crystal & space group & system & functional & remark & result \\
\hline
O interstitial in amorphous In-Ga-Zn-O (In:Ga:Zn = 10:1:1) & - & avg. over sites & HSE06 & a learned potential made the glass; not checked against measurements, and a related check on crystals missed; the RPA puts such levels lower in energy & transition level below conduction band (0/-2) 0.58 eV \\
AlH$_2$(acac) on Ir(111) & - & acac: acetylacetonate & r2SCAN+rVV10//rev-vdW-DF2 & the same calculation in rev-vdW-DF2 missed its lab check; a bond is so stretched that an adsorbate may be little more than its pieces & adsorption energy (negative if bound) -4.46 eV; formation energy (against Al(s), CH4(g), H2O(g) and H2(g)) 0.46 eV \\
the gas-phase oxidative addition Ru(C2H5)Cp(CO) + HCl → RuH(C2H5)CpCl(CO) & - & - & PW6B95-D3(BJ)//ωB97X-D3(BJ) & the same calculation in ωB97M-V missed its lab check on activation energies & activation enthalpy at 298 K (from separated reactants, singlet path) 30.2 kJ/mol \\
SiO$_2$(101) (α-cristobalite, 4.9 single silanols/nm²) & - & band of the O-H stretch of hydrogen-bonded OH bonded to Hf and Si (one mode per cell) at the reacting site before the step O-HfCl3* + H2S → O-HfCl2(SH)* + HCl (earlier: HfCl4 binds at O-H and loses Cl as HCl), supercell cross-section 1.6 nm² & r2SCAN+rVV10 & such values missed their lab check in r2SCAN+rVV10; rough for a hydrogen-bonded group & anharmonic wavenumber (Morse estimate) 3326 cm-1 \\
gas-phase reaction Ru(dmp)3 → Ru(dmp)2 + dmp & - & dmp: 3-dimethylaminopropyl & a collision-limit estimate on PBE0-D3(BJ) & not checked against measurements & log10 of an upper bound on the high-pressure rate constant in s⁻¹ (200 °C) 0.0; log10 of an upper bound on the high-pressure rate constant in s⁻¹ (300 °C) 3.7; log10 of an upper bound on the high-pressure rate constant in s⁻¹ (400 °C) 6.3 \\
ionizing electron collision that splits a free PbO molecule to give O + Pb⁺ + 2e & - & - & B2GP-PLYP-D3(BJ)//ωB97X-D3(BJ) & not checked against measurements & thermochemical threshold energy at 0 K 11.19 eV \\
the aqueous conversion of [TiO(C3H2O4)(OH)2]²⁻ (distorted square pyramidal, singlet, ligand bound by 2 carboxyl O) to [Ti(C3H2O4)(OH)4]²⁻ (trigonal bipyramidal, singlet, ligand bound by 1 carboxyl O) & - & balanced by liquid water; ligand, in any protonation state: malonate & ωB97M-V/SMD//B3LYP-D4 with no outer waters & not checked against measurements & standard Gibbs energy change at 25 °C 23.0 kJ/mol \\
monoclinic ZrO2 & P21/c & Cr on Zr's site, net spin 2 μB at charge 0 and 3 μB at charge -1 & HSE06 & the host also self-traps holes; such energies were too low in their lab check & vertical emission energy if radiative (hole capture at charge -1) 0.45 eV; vertical photoionization energy (hole release from charge 0) 2.87 eV \\